Calculated properties

Task: estimate the PET-MAD (a learned potential) result for O/Os(0001) after exposure to 30 L of O2 at 200 K.
Answer: adsorption energy E_ads of the final O adatoms -2.24 eV and mean adsorption energy of oxygen -2.96 eV

Q: What does MP2 (Psi4) give for the insertion of GaI into H3Sn-SnH3?
A: The activation barrier for insertion is 90.55 kJ mol⁻¹, the energy change of the reaction is -42.57 kJ mol⁻¹ and the singlet–triplet separation of the inserting reagent is 305.83 kJ mol⁻¹.

Q: What does PET-MAD (a learned potential, unrelaxed) give for a-Co0.50Si0.50/Si interface model 4 with B_Si in plane 2 (site 1, 4 Si in the first shell)?
A: The segregation energy with respect to a bulk site is 0.18 eV.

Task: estimate the PET-MAD (a learned potential) result for Te hopping along Si⁰-Si¹⁺-PH(for O) at a Si(111)/SiO2 interface, model E (entry 21: Si-Si 2.38 Å, Si-O-Si 127°).
Answer: energy difference for the hop (final minus initial) 0.123 eV and activation barrier Ea for the diffusion jump 1.07 eV

Q: What does PET-MAD (a learned potential) give for atomic oxygen on a Ti monolayer on Pt/Ti(0001) at a strain of +5%?
A: The E_ads(O) at 1/4 ML is -7.43 eV, the differential O chemisorption energy (1/4 → 1/2 ML) is -7.22 eV, the differential Ead of O (θ from 1/2 to 1 ML) is -6.59 eV and the perpendicular O vibrational frequency at 1/4 ML is 436 cm-1.

Task: estimate the PET-MAD (a learned potential) result for O2 on Zr(0001) with 3/4 ML O*.
Answer: ΔE‡(O2 dissociation) 0.00 eV and energy of dissociative adsorption of O2 -13.1 eV

Q: What does PET-MAD (a learned potential) give for a Σ5(310) W grain boundary with B at interstitial site 1 and Si at the loose substitutional site?
A: The segregation energy per defect is -1.63 eV and the grain boundary expansion is 1.42 Å.

Task: estimate the PET-MAD (a learned potential, unrelaxed) result for wide sample 9 of an amorphous Ti0.50(Si,Ge)0.50 contact on Si0.5Ge0.5 with In in place of Si at site 2 of atomic layer 1 (neighboring atoms: 1 Ti, 1 Ge and 3 Si).
Answer: segregation energy with respect to a bulk site -0.565 eV

Task: estimate the PET-MAD (a learned potential) result for Si hopping along Si⁰-Ge(for Si²⁺)-O at a Si(001)/SiO2 interface, model A (entry 30: Si-Si 2.39 Å, Si-O-Si 141°).
Answer: formation energy referenced to the atom in crystalline Si 4.05 eV and energy difference for the hop (final minus initial) -2.28 eV

Task: estimate the kinetic Monte Carlo on PET-MAD (a learned potential) result for O/Nb(110) after exposure to 3 L of O2 at 350 K.
Answer: O coverage 0.59 ML

Task: estimate the CCSD(T) (PySCF, jul-cc-pV(D+d)Z) result for the F3Si-OSiF3 + HF + CH3OH reaction.
Answer: energy barrier -0.489 eV and reaction energy -0.211 eV

Task: estimate the r²SCAN (VASP, on a learned potential's structure, coarse mesh) result for a (10-11) grain boundary in Ru with C in hole 2 and C for its roomy atom, in a 3-fold cell.
Answer: segregation energy per defect -0.0458 eV and GB energy 0.558 J/m2

Task: estimate the PET-MAD (a learned potential, unrelaxed) result for As for Si in plane 4 (site 2, with 4 Si as neighbours) at a contact of amorphous Ti0.50Si0.50 on Si, sample 11.
Answer: segregation energy with respect to a bulk site 0.0506 eV

Q: What does PET-MAD (a learned potential) give for the second structural variant of the Σ3(111) Cu boundary with one C atom in interstitial position 1 per 6-fold supercell?
A: The segregation energy per defect is -0.0999 eV, the GB energy is 0.0517 J/m2 and the grain boundary expansion is 0.177 Å.

Task: estimate the PET-MAD (a learned potential) result for O/Ru(0001) (ε = +2%).
Answer: E_ads(O) at 1/4 ML -3.82 eV, differential O chemisorption energy (1/4 → 1/2 ML) -3.46 eV, differential Ead of O (θ from 1/2 to 1 ML) -2.55 eV and perpendicular O vibrational frequency at 1/4 ML 500 cm-1

Task: estimate the LDA (SIESTA, unrelaxed, basis: double-ζ polarised) result for a Σ3 twist (110) grain boundary in Mo with S for its tight atom.
Answer: specific grain boundary resistance 0.9652 fΩ m²

Task: estimate the PET-MAD (a learned potential) result for Ga hopping along O-Y(for Si⁴⁺)-O at a Si(110)/SiO2 interface, model C (around 2: Si-O-Si 123° and 140°) at +4.0% strain.
Answer: energy difference for the hop (final minus initial) 0.139 eV and activation barrier Ea for the diffusion jump 0.194 eV

Q: What does r²SCAN (VASP, relaxed) give for Se substituting for Si in the amorphous Ti0.50(Si,Ge)0.50 film of a contact to Si0.5Ge0.5 (sample 4, site 1, 4 Ti and 3 Si neighbors)?
A: The segregation energy with respect to a bulk site is -2.14 eV, the electron barrier height shift is 0.0825 eV and the volume change on adding the dopant is 7.29 Å^3.

Q: What does a tunnelling model on r²SCAN (VASP, relaxed) give for Se for Si in plane 2 (site 1, with 1 Co and 4 Si as neighbours) at a contact of amorphous Co0.50Si0.50 on Si, sample 1?
A: The log₁₀(ρc in Ω·cm²) is -9.04.

Task: estimate the LDA (SIESTA, on a learned potential's structure, single-ζ) result for a (11-23) GB in Ru (configuration 2) with interstitial S at site 2.
Answer: specific grain boundary resistance 0.8462 fΩ m²

Task: estimate the PET-MAD (a learned potential) result for oxygen on a monolayer of Ag on Ti(0001) at +3% strain.
Answer: E_ads(O) at 1/4 ML -2.37 eV, differential O chemisorption energy (1/4 → 1/2 ML) -8.00 eV, differential Ead of O (θ from 1/2 to 1 ML) 5.21 eV and perpendicular O vibrational frequency at 1/4 ML 495 cm-1

Task: estimate the PET-MAD (a learned potential) result for a Σ5(310) copper grain boundary with sulfur segregated to interstitial position 1 and the host atom at the spacious site removed.
Answer: segregation energy per defect -0.616 eV, GB energy 0.91 J/m2 and grain boundary expansion 1.37 Å

Task: estimate the r²SCAN (VASP) result for O2 on Os_ML/Ni(111) (ε = +10%, θO = 3/4 ML).
Answer: ΔE‡(O2 dissociation) 0.74 eV, energy of dissociative adsorption of O2 -2.98 eV and work function before O2 adsorption 6.14 eV

Q: What does r²SCAN (VASP, relaxed) give for P for Si in plane 5 (site 3, with 4 Si as neighbours) at a contact of amorphous Ti0.50Si0.50 on Si, wide sample 3?
A: The segregation energy with respect to a bulk site is -0.279 eV, the electron barrier height shift is -0.290 eV and the volume change on adding the dopant is -2.86 Å^3.